DFT results

| Formula | Case | Functional | Remark | C_Q (e²qQ/h) of ¹⁷O [MHz] | EFG asymmetry parameter η |
|---|---|---|---|---|---|
| amorphous InGaZnO₄ quenched at 270 K/ps | O atom (bonded to 2 In and 2 Zn; 3.42 Å from the defect) at interstitial H (charge +1; as a hydroxyl; nearest metals Ga at 2.3 Å, Ga at 2.5 Å, In at 3.2 Å, Ga at 3.4 Å and In at 3.5 Å) | r²SCAN | such values missed their lab check; a learned potential made the glass; includes a lasting rearrangement of the glass | 3.09 | 0.81 |